First-principles data

Q: What does DFT-HSE06 give for a Ge dangling bond (backed by three O) with P in place of the Ge near the interface of GeO2 on Ge(001) (3.6 Å into the amorphous GeO2 from interface 2) (remark: one site in one model; one charge is only metastable; this method missed its lab check)?
A: The defect level (+1/0) above EV of germanium is -0.80 eV.

Task: estimate the DFT-r2SCAN result for interstitial H near the interface of pseudomorphic Ge on Si(001) (4.1 Å into the Si from interface 1, bonded to 2 Si at charge +1, bonded to 1 Si at charge -1) (remark: one site in one model; one charge is only metastable; the same calculation in HSE06 missed its lab check).
Answer: defect level (0/-1) above EV of germanium -0.41 eV

Task: estimate the DFT-HSE06 result for an O vacancy near the interface of Al2O3 on Ge(001) (6.0 Å into the amorphous Al2O3 from interface 2, the lower (001) face of Ge against Al2O3, at a site bonded to 3 Al) (remark: one site in one model; one charge is only metastable; includes a wider rearrangement of the stack; not converged with the cell's size; a lower structure may be missing; this method missed its lab check).
Answer: defect level (+2/+1) above EV of germanium 0.93 eV, depth of the (+2/+1) transition level below the Ge conduction band edge -0.27 eV, Fermi level above the amorphous Al2O3 VBM at which charge states +2 and +1 have equal formation energy 3.20 eV and CTL (+2/+1) depth below the a-Al2O3 CBM 2.24 eV

Task: estimate the DFT-HSE06 result for the Ge_2O≡Ge• dangling bond with added SH, near the HfO2/Ge(001) interface (d = 0.3 Å into Ge, interface 2: lower Ge(001)/HfO2) (remark: one site in one model; a lower structure may be missing; the passivant also bonds to other atoms; a nearby site is lower; a lower state of another sort isn't counted; this method missed its lab check).
Answer: defect level (+2/0) above EV of germanium 0.12 eV

Q: What does TASK give for a Ge vacancy defect near the (001) Ge/SiO2 interface (2.0 Å into Ge from interface 1, 4-fold Ge-coordinated site) (remark: one site in one model; a metastable level in HSE06; not converged with the cell's size; the same calculation in HSE06 missed its lab check)?
A: The defect level (-1/-2) above EV of germanium is 0.15 eV.